Q: What does r2SCAN give for Ni$_{2}$Cu$_{4}$Al [R3m] (biaxial ε$_{∥}$ = -1.6%, (0001) plane) (remark: doubtful)?
A: The spin polarisation of the electronic states near the Fermi level is -37.12 %.

Task: estimate the r2SCAN result for SrCaCoMoO$_{6}$ [P4/n] (remark: doubtful: two programs disagree under PBEsol).
Answer: spin polarisation of the electronic states near the Fermi level -96.64 %

Q: What does PBEsol give for RbPrSe$_{2}$ [R$\bar{3}$m] (biaxial ε$_{∥}$ = +2.4%, (10$\bar{1}$0) plane)?
A: The spin polarisation of the electronic states near the Fermi level is 100 %, the largest local spin magnetic moment μ$_{spin}$ is 1.950 Bohr magnetons and the mean in-plane stress σ$_{∥}$ (positive = tensile) is 1.401 GPa.

Task: estimate the r2SCAN result for Magnéli phase V$_{9}$O$_{17}$ (biaxial ε$_{∥}$ = +1.5%, (001) plane).
Answer: spin polarisation of the electronic states near the Fermi level 99.86 % and mean in-plane stress σ$_{∥}$ (positive = tensile) 5.526 GPa

Q: What does LAK give for KCeRu$_{2}$O$_{6}$ [P4/mmm]?
A: The spin polarisation of the electronic states near the Fermi level is 35.49 %.

Q: What does PBEsol give for CaLa$_{2}$RhO$_{6}$ [R$\bar{3}$] (biaxial ε$_{∥}$ = -0.75%, (0001) plane)?
A: The spin polarisation of the electronic states near the Fermi level is -84.02 %, the largest local spin magnetic moment μ$_{spin}$ is 0.539 Bohr magnetons, the total energy per atom referenced to zero strain is 1.184 meV/atom and the mean in-plane stress σ$_{∥}$ (positive = tensile) is -1.944 GPa.

Task: estimate the r2SCAN result for PbTi2HfO6 [Fm-3m] (at 8 GPa).
Answer: spin polarisation of the electronic states near the Fermi level 52.02 %

Q: What does PBEsol give for Eu$_{4}$Sb$_{2}$O [I4/mmm]?
A: The spin polarisation of the electronic states near the Fermi level is 98.66 % and the largest local spin magnetic moment μ$_{spin}$ is 6.633 Bohr magnetons.

Task: estimate the r2SCAN result for Fr$_{2}$CuCl$_{5}$ [P4/mmm].
Answer: spin polarisation of the electronic states near the Fermi level 61.56 % and largest local spin magnetic moment μ$_{spin}$ 0.535 Bohr magnetons

Q: What does r²SCAN+rVV10 give for monoclinic ReTa4S10 [Cm] (in the Ta4ReSe10 lattice)?
A: The spin polarisation of the electronic states near the Fermi level is -24.66 %.

Task: estimate the HSE06 result for Cr$_{3}$Au [Pm$\bar{3}$n] (lattice fixed to that of V$_{3}$Au) (remark: doubtful).
Answer: spin polarisation of the electronic states near the Fermi level -30.03 %

Q: What does GAM give for MnCu4Al5 [P4/mmm]?
A: The spin polarisation of the electronic states near the Fermi level is -19.61 % and the largest local spin magnetic moment μ$_{spin}$ is 2.565 Bohr magnetons.

Q: What does HSE06 give for TaRuPt$_{4}$ [F$\bar{4}$3m]?
A: The spin polarisation of the electronic states near the Fermi level is -24.20 % and the largest local spin magnetic moment μ$_{spin}$ is 2.027 Bohr magnetons.

Q: What does PBEsol give for UNi$_{2}$P$_{2}$ [I4/mmm] (+2.25% uniaxial deformation along [110], cell otherwise fixed)?
A: The spin polarisation of the electronic states near the Fermi level is 43.75 %, the largest local spin magnetic moment μ$_{spin}$ is 1.465 Bohr magnetons, the total energy per atom referenced to zero strain is 5.963 meV/atom and the uniaxial normal stress (compression negative) is 6.075 GPa.

Q: What does SCAN give for AgMnS$_{2}$ [R3m] (remark: doubtful: the result may owe much to the strain of another method's geometry)?
A: The spin polarisation of the electronic states near the Fermi level is -71.58 % and the largest local spin magnetic moment μ$_{spin}$ is 2.022 Bohr magnetons.

Q: What does PBEsol give for PuAl$_{2}$ [Fd$\bar{3}$m] (remark: not the ground state)?
A: The spin polarisation of the electronic states near the Fermi level is 77.36 % and the largest local spin magnetic moment μ$_{spin}$ is 5.048 Bohr magnetons.